DFT results

Compound; Case; Theory; Remark; ⁷¹Ga quadrupole coupling constant (C_Q) [MHz]
InGaZnO4 (amorphous, low density, 5.53 g/cm³); "Ga atom (bonded to 4 O; 3.50 Å from the defect) at an O vacancy holding one H (charge +1; as H on metal; the missing O was bonded to 1 In, 1 Ga and 1 Zn; nearest metals Ga at 1.7 Å, Zn at 2.0 Å, In at 2.3 Å, Ga at 2.8 Å and Ga at 3.3 Å)"; HSE06 on r2SCAN geometries; "such values missed their lab check; a learned potential made the glass; includes a lasting rearrangement of the glass"; -15.7